r²SCAN+rVV10 run on Ni3PtCo2Fe2 in Pmm2, V_Pt× defect, 32-atom host supercell finished: N(E) within ~0.4 eV of E_F = 0.642 states/eV per atom, spin polarization ratio near the Fermi energy = -58.34 %, M_tot per cell = 48.47 μB, maximum local spin moment = 3.260 μB
DFT (PBEsol) run on MgCa3O8 in R-3 finished: atomic volume = 12.0 Å3/atom
MACE-MPA-0 (machine-learned potential) run on RhCaSb2 in R3m, Bi_Sb defect (site 2 of 2), 1/16 substitution finished: substitution energy E_sub = 0.37 eV
hybrid DFT (HSE06) run on La2Ir2Cu in Immm, (100) surface, 6.4 Å film (remark: doubtful) finished: N(E) within ~0.2 eV of E_F = 0.598 states/eV per atom
DFT (r2SCAN) run on Zn3Be2SSe4 in I-4m2, Zn_S× defect, 50-atom host supercell finished: M_tot per cell = 2 μB, maximum local spin moment = 0.215 μB
PET-MAD-S 1.6 (machine-learned potential) run on zinc-blende cadmium monosulfide, Lu_Cd defect, 1/16 substitution finished: substitution energy E_sub = -2.64 eV
DFT (PBEsol) run on PtPd3La6Ge4 in C2 finished: formation energy = -0.87 eV per atom
DFT (r2SCAN) run on In2AsSb(100) surface in P4/nmm, 11.3 Å thick film finished: WF = 4.28 eV
rVV10 run on hafnium iodide in P-1 finished: calculated widest band gap in the vicinity of the Fermi level = 1.920 eV, calculated gap between the highest occupied and lowest unoccupied levels = 1.920 eV
DFT (LDA) run on Si3GeSn2 in P3m1, Pb_Si defect (site 5 of 6), 1/18 substitution (remark: doubtful: it includes the strain energy of another functional's geometry) finished: substitution energy E_sub = 0.72 eV
hybrid DFT (HSE06) run on lead diselenide in Pnnm finished: calculated widest band gap in the vicinity of the Fermi level = 0.753 eV, calculated gap between the highest occupied and lowest unoccupied levels = 0.753 eV
PET-OMat-S (machine-learned potential) run on CoPTe(100) surface in Pmn21, 3.6 Å thick film finished: E_surf = 0.72 J m-2
mBEEF run on YZrBi in I4/mmm (remark: doubtful: it includes the strain energy of another functional's geometry) finished: formation energy = -0.70 eV per atom
hybrid DFT (HSE06) run on GaIn2AsSb2(100) surface in I-4m2, 8.8 Å thick film finished: calculated E_gap = 1.18 eV
DFT (r2SCAN) run on NiMg2O3(11-20) surface in P-3m1, 6.0 Å thick film finished: calculated E_gap = 0.92 eV
r²SCAN+rVV10 run on GaNi14V in P4/mmm, H_i× defect, 32-atom host supercell (remark: doubtful) finished: N(E) within ~0.4 eV of E_F = 0.946 states/eV per atom, spin polarization ratio near the Fermi energy = -61.90 %, M_tot per cell = 12.06 μB, maximum local spin moment = 0.931 μB